Simulation summary

Q: What does transition-state theory on r2SCAN+rVV10 with PBEsol's prefactor give for one Co atom adsorbed on Cu(111) containing 25 at.% Co in the topmost layer (remark: not checked against measurements; the saddle is unconfirmed; the added element's arrangement is assumed)?
A: The adatom hop rate per path along the easy diffusion direction at 25 °C is 4.7e+09 s⁻¹, the adatom hop rate per path along the easy diffusion direction at 100 °C is 1.6e+10 s⁻¹ and the adatom hop rate per path along the easy diffusion direction at 250 °C is 6.5e+10 s⁻¹.